Calculated properties

## rhodium (Rh) [Fm-3m], (111) cleavage with In replacing Rh atoms at the fracture plane, 1 In per 4 primitive in-plane unit cells (planar density 4.0 × 10¹⁴ cm⁻²), electrically neutral cell, fracture plane between layers initially 2.19 Å apart
RPBE on rescaled r2SCAN geometries results
remark: not checked against measurements; may be of another magnetic state
change in rigid work of separation per In atom relative to the pure crystal: -0.75 eV
σ_max of the rigid traction–separation curve (estimated at the r²SCAN peak position): 26.0 GPa
relative change in cohesive strength vs. the pure crystal (estimated at the r2SCAN peak-stress separation): -12.8 %